Calculated properties

crystal	method	remark	result
monolayer HfS2 on RuO2(110)	r²SCAN+rVV10	-	unrelaxed work of separation 0.329 J/m²; spacing 2.433 Å; work function of the contact 5.498 eV; change of vacuum level on adding the sheet 0.024 eV
largely disordered Hf3Ba on amorphous Al2O3	r2SCAN	a learned potential made the glass	work function of the parted electrode 2.500 eV; unrelaxed work of separation 3.843 J/m²
Ta gate on amorphous HfSiO4	r²SCAN with HSE06 band edges	a learned potential made the glass; doubtful	hole barrier 4.681 eV
P4/nmm SnO(001) grown on P21/c La2Si2O7(011)	r²SCAN+rVV10	-	work of separation 0.32 J/m²; shortest distance across 3.19 Å; interface dipole 0.98 eV
CaGe deposited on β-Ga2O3(001)	r²SCAN with HSE06 band edges	this method failed its lab check	electron barrier -0.14 eV; hole barrier 4.33 eV
F-43m ZnSe(110) on I-42d MgSiAs2(110), fit 2	r²SCAN+rVV10	this method missed its lab check	valence offset (film less substrate) -0.39 eV; conduction offset (film less substrate) -0.06 eV
Fd-3m TiW(100) [bcc (100)] on Pnma Sr2Ge(100)	r²SCAN+rVV10	this method failed a lab check: work of separation	work of separation 1.96 J/m²
Pm-3m ScPt3(100) on a P-3m1 Ce2N2Se(01-11) substrate	r²SCAN+rVV10 with HSE06 band edges	this method failed a lab check: a barrier's change between two metals on one substrate	electron barrier 0.58 eV; hole barrier 1.29 eV